ordered Sn0.5Ge0.5Se (space group P21/c), two-dimensional (2D) nanosheet, 2-layer-thick film
functional: rVV10
electron affinity χ: 3.7 eV

Cd2HgTe3 (cadmium mercury telluride), (100) thin film, approximately 14 Å in thickness, {11-20}-oriented in the parent hexagonal frame, selenium in place of the outermost tellurium
functional: DFT-r2SCAN
calculated minimum vertical band gap: 1.215 eV

BaYPd2Ga2 intermetallic (space group P-3m1), (11-20) slab, 4.5 Å thin film
functional: DFT-PBEsol
workfunction: 3.4 eV

Ta5W4Cu (space group P4/mmm), (110) surface, 9.1 Å film
functional: DFT-PBEsol
workfunction: 4.8 eV

TiIn intermetallic (space group Pmma), (001) slab, 10.2 Å thin film
functional: DFT-r2SCAN
average nearest-neighbour interatomic distance: 2.942 Å
film thickness t from the outermost nuclear positions: 8.645 Å
minimum nearest-neighbour distance: 2.910 Å

Zr4Fe3RuCo16 (space group P-43m)
functional: MACE-MPA-0 (machine-learned potential)
B0: 186 GPa

NbMo2Se6 (niobium molybdenum selenide) (space group Cm), two-dimensional (2D) nanosheet, 1 monolayer
functional: DFT (LDA)
calculated Eg: 0.0 eV

Cd2HgZnS4 (cadmium mercury zinc sulfide) (space group P-4m2), neutral Zn_Hg, 32-atom simulation cell
functional: DFT-r2SCAN
average outward relaxation of the first-neighbor shell around the defect: -0.191 Å
largest atomic shift in the host crystal: 0.192 Å

V5Cu intermetallic (space group Cmmm), (010) slab, 18.0 Å thin film
functional: MACE-MPA-0 (machine-learned potential)
specific surface energy: 2.6 J/m^2

Ge6SiC (space group R3m), neutral Vac_Ge (site 1 of 6), 32-atom host supercell, chemical potentials taken from the elemental phases
functional: DFT-r2SCAN
E_form: 2.4 eV

GdO2 (space group C2/m), (010) surface, 5.8 Å film
functional: DFT-r2SCAN
largest on-site spin moment: 6.919 μ_B

PdAsO4 (space group I41md), Pb_As, 1 of 6 replaced
functional: DFT-r2SCAN
density of states within about 0.4 eV of the Fermi energy: 0.286 states/eV per atom

Ir4NiPd4 (space group Imm2)
functional: HSEsol
density of states within about 0.4 eV of the Fermi energy: 0.900 states/eV per atom
excess enthalpy over a mechanical mixture of I4/mmm Ir4Ni5 and I4/mmm Ir4Pd5: 15.88 meV atom⁻¹

PbGe2Br6 (space group C2/m), sheet, 1 layer
functional: DFT-HSE06
average electron effective mass: 0.30 m0

AsSe2 (space group C2/m), two-dimensional (2D) nanosheet, 3-layer-thick film
functional: HSE06+D3
calculated Eg: 1.2 eV

YFeIrSi2 (space group I-4m2), Co substituting for Fe, 1 in 5
functional: SCAN+rVV10
remark: doubtful: it includes the strain energy of another functional's geometry
substitution energy E_sub: -0.5 eV